Computed values

polar orthorhombic (Pca21) Hf0.5Zr0.5O2 with Ti on 9.38% of the cation sites, stress-free, one quasi-random Zr15Hf14Ti3O64 cell, single domain, axis 1 the long one and 3 along the polarization as counted from fluorite by r²SCAN+rVV10 (remark: not checked against measurements) => elastic constant C11 280 GPa, elastic constant C22 374 GPa, elastic constant C33 365 GPa, elastic constant C23 106 GPa, elastic constant C13 59 GPa, elastic constant C12 95 GPa
wurtzite AlN with Ca on 12.5% of the cation sites and compensating vacancies on 4.17% of the N sites, stress-free, one quasi-random Al42Ca6N46 cell, single domain by HSE06 (remark: not checked against measurements) => elastic constant C11 295 GPa, elastic constant C12 119 GPa, elastic constant C13 103 GPa, elastic constant C33 279 GPa, elastic constant C44 98 GPa
wurtzite AlN co-doped with In (16.7% of cation sites) and Gd (16.7% of cation sites), stress-free, one quasi-random Al32In8Gd8N48 cell, single domain by r2SCAN (remark: not checked against measurements) => elastic constant C11 280 GPa, elastic constant C12 127 GPa, elastic constant C13 109 GPa, elastic constant C33 280 GPa, elastic constant C44 79 GPa
polar orthorhombic (Pca21) HfO2 with Y on 6.25% of the cation sites and compensating vacancies on 1.56% of the O sites, (001) film at +1% biaxial strain, one quasi-random Hf30Y2O63 cell, single domain, axis 1 the long one and 3 along the polarization as counted from fluorite by PBEsol (remark: not checked against measurements) => elastic constant C11 324 GPa, elastic constant C22 370 GPa, elastic constant C33 360 GPa, elastic constant C23 118 GPa, elastic constant C13 100 GPa, elastic constant C12 120 GPa
hexagonal wurtzite AlN having Ca on 18.8% of its cation sites and compensating vacancies on 6.25% of its N sites, stress-free, one quasi-random Al39Ca9N45 cell, single domain by r2SCAN (remark: not checked against measurements) => elastic constant C11 268 GPa, elastic constant C12 119 GPa, elastic constant C13 94 GPa, elastic constant C33 225 GPa, elastic constant C44 88 GPa
wurtzite AlN co-doped with Mg (4.17% of cation sites) and Hf (4.17% of cation sites), stress-free, one quasi-random Al44Mg2Hf2N48 cell, single domain by LDA (remark: not checked against measurements) => elastic constant C11 371 GPa, elastic constant C12 145 GPa, elastic constant C13 119 GPa, elastic constant C33 328 GPa, elastic constant C44 110 GPa
wurtzite ZnO co-doped with Na (8.33% of cation sites) and In (8.33% of cation sites), stress-free, one quasi-random Zn40Na4In4O48 cell, single domain by HSE06 (remark: not checked against measurements) => elastic constant C11 188 GPa, elastic constant C12 108 GPa, elastic constant C13 93 GPa, elastic constant C33 174 GPa, elastic constant C44 39 GPa
polar orthorhombic (Pca21) ZrO2 with Ge on 6.25% of the cation sites, (001) film at -3% biaxial strain, one quasi-random Zr30Ge2O64 cell, single domain, axis 1 the long one and 3 along the polarization as counted from fluorite by r2SCAN (remark: not checked against measurements) => elastic constant C11 418 GPa, elastic constant C22 384 GPa, elastic constant C33 422 GPa, elastic constant C23 157 GPa, elastic constant C13 128 GPa, elastic constant C12 190 GPa
Pca2₁ HfO<sub>2</sub> with 6.25% La on cation sites, compensated by vacancies on 1.56% of O sites, (111) film at +1% biaxial strain, one quasi-random Hf30La2O63 cell, single domain, axis 1 the long one and 3 along the polarization as counted from fluorite by PBEsol (remark: not checked against measurements) => elastic constant C11 319 GPa, elastic constant C22 355 GPa, elastic constant C33 356 GPa, elastic constant C23 117 GPa, elastic constant C13 96 GPa, elastic constant C12 121 GPa
polar orthorhombic (Pca21) ZrO2 with Al on 12.5% of the cation sites and F on 6.25% of the anion sites, stress-free, one quasi-random Zr28Al4O60F4 cell, single domain, axis 1 the long one and 3 along the polarization as counted from fluorite by r²SCAN+rVV10 (remark: not checked against measurements; the polar phase is strongly distorted; a more distorted form of the stress-free polar phase is lower) => elastic constant C11 253 GPa, elastic constant C22 372 GPa, elastic constant C33 359 GPa, elastic constant C23 138 GPa, elastic constant C13 71 GPa, elastic constant C12 115 GPa
polar orthorhombic (Pca21) HfO2 with Mg on 9.38% of the cation sites and compensating vacancies on 4.69% of the O sites, stress-free, one quasi-random Hf29Mg3O61 cell, single domain, axis 1 the long one and 3 along the polarization as counted from fluorite by PBEsol (remark: not checked against measurements) => elastic constant C11 323 GPa, elastic constant C22 360 GPa, elastic constant C33 362 GPa, elastic constant C23 120 GPa, elastic constant C13 106 GPa, elastic constant C12 132 GPa
wurtzite AlN:In with 25% cation substitution and In columns running along the c axis, stress-free, Al36In12N48 cell, single domain by LDA (remark: not checked against measurements) => elastic constant C11 340 GPa, elastic constant C12 137 GPa, elastic constant C13 108 GPa, elastic constant C33 342 GPa, elastic constant C44 92 GPa
ZrO<sub>2</sub>, polar orthorhombic Pca21 structure, O sublattice 1.56% vacant with no charge compensation, (111) film at +2% biaxial strain, Zr32O63 cell, single domain, axis 1 the long one and 3 along the polarization as counted from fluorite by r2SCAN (remark: not checked against measurements) => elastic constant C11 274 GPa, elastic constant C22 359 GPa, elastic constant C33 354 GPa, elastic constant C23 108 GPa, elastic constant C13 69 GPa, elastic constant C12 94 GPa
Pca2₁ Hf<sub>0.5</sub>Zr<sub>0.5</sub>O<sub>2</sub> with 12.5% La on cation sites, compensated by vacancies on 3.12% of O sites, (001) film at 0% biaxial strain, one quasi-random Hf14Zr14La4O62 cell, single domain, axis 1 the long one and 3 along the polarization as counted from fluorite by PBEsol (remark: not checked against measurements) => elastic constant C11 299 GPa, elastic constant C22 343 GPa, elastic constant C33 360 GPa, elastic constant C23 129 GPa, elastic constant C13 113 GPa, elastic constant C12 125 GPa
HfO<sub>2</sub>:(Sc,F) in the polar Pca2₁ phase, 12.5% cation-site Sc and 6.25% anion-site F, stress-free, one quasi-random Hf28Sc4O60F4 cell, single domain, axis 1 the long one and 3 along the polarization as counted from fluorite by LDA (remark: not checked against measurements) => elastic constant C11 411 GPa, elastic constant C22 397 GPa, elastic constant C33 395 GPa, elastic constant C23 136 GPa, elastic constant C13 127 GPa, elastic constant C12 162 GPa
Hf<sub>0.5</sub>Zr<sub>0.5</sub>O<sub>2</sub>:(Ga,F) in the polar Pca2₁ phase, 6.25% cation-site Ga and 3.12% anion-site F, stress-free, one quasi-random Hf15Zr15Ga2O62F2 cell, single domain, axis 1 the long one and 3 along the polarization as counted from fluorite by r²SCAN+rVV10 (remark: not checked against measurements) => elastic constant C11 341 GPa, elastic constant C22 384 GPa, elastic constant C33 391 GPa, elastic constant C23 128 GPa, elastic constant C13 100 GPa, elastic constant C12 126 GPa